First-principles data

With vdW-DF-cx, we obtain for trigonal lanthanum yttrium oxide (LaYO3) (P3m1) a frequency of the lowest Γ-point optical mode (negative values denote imaginary frequencies) of 123.0 1/cm.
Calculations on hexagonal silica (SiO2) (P6322) with SevenNet-0+D3(BJ) (machine-learned potential) yield a frequency of the lowest Γ-point optical mode (negative values denote imaginary frequencies) of -26.98 1/cm.
Calculations on In2GaSb3 (Cm) with DFT-PBE yield a frequency of the lowest Γ-point optical mode (negative values denote imaginary frequencies) of 29.56 1/cm.
Calculations on Cu2CdGeSe4 (I-42m) with DFT (LDA) yield a frequency of the lowest Γ-point optical mode (negative values denote imaginary frequencies) of 37.67 1/cm.